First-principles data

Formula, Symmetry, Case, Method, Result
cadmium iodide, -, "2D form, biaxially strained in plane by -1%", SevenNet-0 (machine-learned potential), strain energy 1.019 meV atom⁻¹; average in-plane stress (tensile positive) -0.307 N/m
ordered Si2.5Ge0.5N4, Pm, "uniaxial ε_[100] = +3%, ε_⊥ = 0", PET-MAD-S 1.6 (machine-learned potential), strain energy 10.77 meV atom⁻¹; axial stress under uniaxial loading (tensile positive) 10.74 GPa
In5GaN6, P3m1, "uniaxial ε_[11-20] = -3%, ε_⊥ = 0", GFN1-xTB (tight binding), strain energy 5.853 meV atom⁻¹; axial stress under uniaxial loading (tensile positive) -3.850 GPa
Cs2Tl2BrCl5, I4mm, -3.6% uniaxial strain along [100], PET-OMAD-S (machine-learned potential), strain energy 1.738 meV atom⁻¹; axial stress under uniaxial loading (tensile positive) -0.412 GPa
ordered MoS1.25Te0.75, Pm, under uniaxial strain of +1% in the [010] direction, PET-MAD-S 1.6+D3(BJ) (machine-learned potential), strain energy 1.042 meV atom⁻¹; axial stress under uniaxial loading (tensile positive) 1.577 GPa
In3AlGa2P3As3, P31m, "(0001) in-plane biaxial strain of +1%, no out-of-plane cell relaxation", PBE, strain energy 2.175 meV atom⁻¹; half-trace of the in-plane stress tensor (compression negative) 1.360 GPa
SnGe2SeTe2, Imm2, "(001) in-plane biaxial strain of +3.6%, no out-of-plane cell relaxation", MACE-MPA-0 (machine-learned potential), strain energy 20.53 meV atom⁻¹; half-trace of the in-plane stress tensor (compression negative) 2.974 GPa
ordered Sn0.375Si0.125Ge0.5, Cm, +0.5% biaxial strain parallel to (001), WC, strain energy 0.447 meV atom⁻¹; half-trace of the in-plane stress tensor (compression negative) 0.514 GPa
Ge2Si3C3Sn2, R3m, +2.4% biaxial strain parallel to (0001), MACE-MPA-0 (machine-learned potential), strain energy 10.84 meV atom⁻¹; half-trace of the in-plane stress tensor (compression negative) 4.046 GPa
Sn4Ge4SeTe7, Cm, -2.25% biaxial strain parallel to (100), PBEsol, strain energy 6.545 meV atom⁻¹; half-trace of the in-plane stress tensor (compression negative) -1.613 GPa
ordered Sn0.5Ge0.5O2, P-3m1, -2% biaxial strain parallel to (0001), rVV10, strain energy 12.16 meV atom⁻¹; half-trace of the in-plane stress tensor (compression negative) -7.745 GPa
BaSrHfZrO6, P4/nmm, applied [001]–[110] shear of +4.5%, PBEsol, strain energy 7.399 meV atom⁻¹; stress in shear 3.715 GPa
PtPdNi2Si4, Pm, -1.2% biaxial strain parallel to (100), PET-OMat-S (machine-learned potential), strain energy 2.687 meV atom⁻¹; half-trace of the in-plane stress tensor (compression negative) -2.615 GPa
ordered GeS0.25Se0.75, Pm, under uniaxial strain of -1.5% in the [010] direction, rev-vdW-DF2, strain energy 0.876 meV atom⁻¹; axial stress under uniaxial loading (tensile positive) -0.844 GPa
zinc-blende mercury selenide, F-43m, "(111) in-plane biaxial strain of +2.4%, no out-of-plane cell relaxation", MACE-MPA-0 (machine-learned potential), strain energy 10.31 meV atom⁻¹; half-trace of the in-plane stress tensor (compression negative) 2.140 GPa
aluminum chloride, C2/m, "(001) in-plane biaxial strain of +2%, no out-of-plane cell relaxation", PBEsol+D3, strain energy 3.775 meV atom⁻¹; half-trace of the in-plane stress tensor (compression negative) 1.887 GPa
Ag2Cu2Al, R3m, "uniaxial ε_[0001] = +3.6%, ε_⊥ = 0", PBEsol, strain energy 9.500 meV atom⁻¹
spinel LiTi2O4, Fd-3m, "(001) in-plane biaxial strain of +1.5%, no out-of-plane cell relaxation", MACE-MPA-0 (machine-learned potential), strain energy 4.320 meV atom⁻¹; half-trace of the in-plane stress tensor (compression negative) 4.144 GPa
W2MoS6, P3m1, -3% biaxial strain parallel to (0001), LDA, strain energy 32.00 meV atom⁻¹; half-trace of the in-plane stress tensor (compression negative) -10.26 GPa
SnSiGe2, Fmm2, +2% biaxial strain in the (001) plane, GFN1-xTB (tight binding), strain energy 4.499 meV atom⁻¹; half-trace of the in-plane stress tensor (compression negative) 1.176 GPa
Cd4SSeTe2, Pm, +2.4% biaxial strain parallel to (001), PBEsol, strain energy 6.502 meV atom⁻¹; half-trace of the in-plane stress tensor (compression negative) 1.546 GPa
Zn2SnGeO6, R3, +1.2% biaxial strain parallel to (0001), rigid-ion Morse (force field), strain energy 3.797 meV atom⁻¹; half-trace of the in-plane stress tensor (compression negative) 4.778 GPa
cuprous oxide, Pn-3m, applied [001]–[110] shear of +6.75%, PET-OMat-S (machine-learned potential), strain energy -1.187 meV atom⁻¹; stress in shear 0.001 GPa
SnSi2O6, C222, +1.5% biaxial strain in the (001) plane, PET-OMat-S (machine-learned potential), strain energy 2.127 meV atom⁻¹; half-trace of the in-plane stress tensor (compression negative) 1.422 GPa
cubic barium zirconate, Pm-3m, -1% biaxial strain parallel to (110), PBEsol, strain energy 3.224 meV atom⁻¹; half-trace of the in-plane stress tensor (compression negative) -3.353 GPa
CuInSe2, R3m, -1% uniaxial strain along [11-20], PET-OMat-S (machine-learned potential), strain energy 0.483 meV atom⁻¹; axial stress under uniaxial loading (tensile positive) -0.602 GPa
HgZnSeTe, R3m, "uniaxial ε_[11-20] = +2%, ε_⊥ = 0", Stillinger-Weber (force field), strain energy 2.737 meV atom⁻¹; axial stress under uniaxial loading (tensile positive) 1.580 GPa
Ta5Ge3, I4/mcm, +1.2% biaxial strain parallel to (001), PET-MAD-S 1.6 (machine-learned potential), strain energy 5.145 meV atom⁻¹; half-trace of the in-plane stress tensor (compression negative) 4.150 GPa
Y3GeN3O2, Fmm2, "(001) in-plane biaxial strain of +1.5%, no out-of-plane cell relaxation", CHGNet 0.3.0 (machine-learned potential), strain energy 4.850 meV atom⁻¹; half-trace of the in-plane stress tensor (compression negative) 3.789 GPa
CdI2-type hafnium disulfide, -, "(0001) in-plane biaxial strain of -1.5%, no out-of-plane cell relaxation", MACE-MPA-0+D3(BJ) (machine-learned potential), strain energy 5.891 meV atom⁻¹; half-trace of the in-plane stress tensor (compression negative) -3.015 GPa
germanium selenide, -, "2D form, biaxially strained in plane by +1.5%", PET-OMat-S (machine-learned potential), strain energy 2.786 meV atom⁻¹; average in-plane stress (tensile positive) 0.661 N/m
ordered Ge0.5Si0.5O2, Cmmm, -1.5% biaxial strain parallel to (001), PBE+D3, strain energy 5.277 meV atom⁻¹; half-trace of the in-plane stress tensor (compression negative) -6.593 GPa